Calculated properties

crystal & symmetry & method & result \\
\hline
SmInTe2 & R-3m & HSE06 hybrid DFT & magnetic moment 1.46 μB/atom \\
intermetallic NiAuCuIn & P42/mmc & MACE-MPA-0 (machine-learned potential) & elastic tensor component C44 71.85 GPa; VRH Poisson's ratio 0.401; longitudinal wave velocity of the polycrystalline aggregate 3.784 km s⁻¹; S-wave velocity of the polycrystalline material 1.542 km s⁻¹; Debye characteristic temperature from elastic data 209.4 K \\